Formula & Space group & System & Functional & Remark & Result \\
\hline
BN & F-43m & complex of a missing B atom and a S atom occupying a N lattice site (VB–SN), charge -1, spin 1/2, about C3v symmetry, nucleus: S with 3 B at 1.84 Å, part of the defect and with the most spin & PBEsol on HSE06 geometries & - & ³³S NQCC -5.72 MHz; net unpaired spin inside the atomic Voronoi polyhedron 0.290 electrons \\
wurtzite ZnO & - & complex of a S atom occupying an O lattice site and a N atom occupying an O lattice site (SO–NO), charge 0, spin 1/2, about Cs symmetry, nucleus: S with 4 Zn at 2.25 to 2.29 Å, part of the defect, 3.15 Å from the atom with the most spin & HSE06 & - & ³³S NQCC -6.82 MHz; asymmetry parameter of the electric-field-gradient (EFG) tensor 0.17; net unpaired spin inside the atomic Voronoi polyhedron 0.108 electrons; local s-channel spin population (PAW-sphere projection) 0.006 electrons; PAW-sphere p spin population of the atom 0.075 electrons \\
wurtzite AlN & P63mc & S on N's site next to Si on Al's site, charge +1, spin 1/2, about Cs symmetry, nucleus: S with 3 Al at 2.23 to 2.27 Å and 1 Si at 2.30 Å, part of the defect, 2.3 Å from the atom with the most spin & DD-PBE0 on HSE06 geometries & - & ³³S NQCC -4.08 MHz; net unpaired spin inside the atomic Voronoi polyhedron 0.006 electrons \\
m-HfO2 & - & complex of a Sn atom occupying a Hf lattice site and a S atom occupying an O lattice site (SnHf–SO), charge +1, spin 1/2, on the O site with 3 Hf at a mean 2.08 Å, about C1 symmetry, nucleus: S with 1 Sn at 2.33 Å, 2 O at 2.37 to 2.61 Å and 3 Hf at 2.48 to 2.88 Å, part of the defect and with the most spin & DD-PBE0 on HSE06 geometries & this charge is never the stable one & ³³S NQCC -27.4 MHz; net unpaired spin inside the atomic Voronoi polyhedron 0.479 electrons \\
diamond (C) & - & complex of a substitutional S atom and a substitutional Mg atom (SC–MgC), charge +1, spin 1/2, about C3v symmetry, nucleus: S with 3 C at 1.75 Å and 1 Mg at 2.16 Å, part of the defect, 2.52 Å from the atom with the most spin & PBEsol on HSE06 geometries & - & ³³S NQCC 18.9 MHz; net unpaired spin inside the atomic Voronoi polyhedron 0.109 electrons \\
diamond cubic Si & Fd-3m & S on Si's site next to Se on Si's site, charge +1, spin 1/2, about C3v symmetry, nucleus: S with 3 Si at 2.29 Å, part of the defect, 2.29 Å from the atom with the most spin & HSE06 & probably depends on the cell's size; sensitive to the k-mesh & ³³S NQCC 30.5 MHz; asymmetry parameter of the electric-field-gradient (EFG) tensor 0.00; net unpaired spin inside the atomic Voronoi polyhedron 0.021 electrons; local s-channel spin population (PAW-sphere projection) 0.021 electrons; PAW-sphere p spin population of the atom -0.007 electrons; integrated d spin density inside the atomic PAW sphere 0.002 electrons \\
alpha-quartz SiO2 & P3221 & complex of a S atom occupying an O lattice site and a Ge atom occupying a Si lattice site (SO–GeSi), charge +1, spin 1/2, about C1 symmetry, nucleus: S with 1 Si at 2.18 Å and 1 Ge at 2.25 Å, part of the defect and with the most spin & HSE06 & - & ³³S NQCC -30.6 MHz; asymmetry parameter of the electric-field-gradient (EFG) tensor 0.64; net unpaired spin inside the atomic Voronoi polyhedron 0.834 electrons; local s-channel spin population (PAW-sphere projection) 0.017 electrons; PAW-sphere p spin population of the atom 0.517 electrons; integrated d spin density inside the atomic PAW sphere 0.002 electrons \\
wurtzite GaN & - & complex of a S atom occupying a N lattice site and a Li atom occupying a Ga lattice site (SN–LiGa), charge 0, spin 1/2, about Cs symmetry, nucleus: S with 3 Ga at 2.23 to 2.25 Å and 1 Li at 2.25 Å, part of the defect, 3.19 Å from the atom with the most spin & r2SCAN on HSE06 geometries & - & ³³S NQCC 8.18 MHz; net unpaired spin inside the atomic Voronoi polyhedron 0.032 electrons \\